Computed values

Task: estimate the PBEsol result for a 2D sheet of P2O3.
Answer: electron affinity 2.44 eV

Q: What does PBE give for a sheet of InGe2SbS5 (remark: doubtful)?
A: The electron affinity is 4.67 eV.

Task: estimate the PBEsol result for a 2D sheet of As2Se3.
Answer: electron affinity 3.82 eV

Q: What does HSE06@PBE give for a 2D sheet of MoS2 (uniaxial strain ε_yy = -1.6%, y in-plane and ⊥ shortest lattice vector)?
A: The electron affinity is 3.60 eV.